| compound | space group | functional | volume [Å³ per atom] |
|---|---|---|---|
| Pt3Ni5 | Cmmm | MACE-MPA-0 (machine-learned potential) | 13 |